Formula; Space group; Case; Functional; Remark; Surface energy [J/m2]
Ti5Ru6Sb; Immm; (001) surface, t_film = 13.0 Å; HSE06 hybrid DFT; doubtful: it includes the strain energy of another functional's geometry; 3.08
Ti5Se4; I4/m; (110) surface, 6.8 Å film; PET-OMAD-S (machine-learned potential); -; 0.65
Y2IrNi; P21/m; (100) surface, t_film = 15.6 Å; HSE12+SOC; doubtful: it includes the strain energy of another functional's geometry; 0.96
CaPtAl; Pbcm; (010) surface, 3.8 Å film; MACE-MPA-0 (machine-learned potential); -; 1.15
BaBiS2F; P4/nmm; (101) surface, 11.8 Å film; r2SCAN meta-GGA; -; 0.51
HfV3In2C2; P3m1; (11-20) surface, t_film = 7.6 Å; r2SCAN+rVV10; -; 2.41
ScNbCo2; P4/mmm; (110) surface, t_film = 8.6 Å; DFT-LDA; doubtful: it includes the strain energy of another functional's geometry; 1.99
KAuS3; C2/c; (001) surface, 10.3 Å film; r2SCAN meta-GGA; -; 0.12
Pd3CuZn; Cmcm; (110) surface, t_film = 7.9 Å; r2SCAN+SOC; -; 1.73
D024 TiPt3; P63/mmc; (0001) surface, t_film = 4.5 Å; GGA-PBEsol; -; 2.03
Fe2PtNi; R-3m; (10-10) surface, t_film = 6.0 Å; HSE06 hybrid DFT; doubtful: it includes the strain energy of another functional's geometry; 1.75
CaPt3P; I4mm; (100) surface, t_film = 6.0 Å; PET-OMat-S (machine-learned potential); -; 1.10
Ag2CdSiSSe3; Cm; (010) surface, t_film = 8.2 Å; PET-OMat-S (machine-learned potential); -; 0.29
DyNi2Si2; I4/mmm; (100) surface, t_film = 3.9 Å; PET-OMat-S (machine-learned potential); -; 1.60
Pt3Si; Pnma; (100) surface, 5.5 Å film; r2SCAN meta-GGA; -; 1.78
Pt2Ni3; I4/mmm; (110) surface, t_film = 5.7 Å; MEAM (force field); -; 1.96